Compound & Symmetry & Functional & Remark & Result \\
\hline
ZrHf2C2N & P3m1 & DFT (PBEsol) & - & calculated band gap 0.00 eV \\
PdNi2 & P-3m1 & EAM (force field) & without LO-TO splitting & maximum zone-center phonon frequency (no LO-TO splitting) 259 1/cm \\
Y2InGaS6 & P-6m2 & DFT (PBEsol) & doubtful: the gap is so narrow that the bands may be inverted & me* 0.16 m0 \\
HgCdSeTe & Pmm2 & r2SCAN meta-GGA & without LO-TO splitting & maximum zone-center phonon frequency (no LO-TO splitting) 168 1/cm \\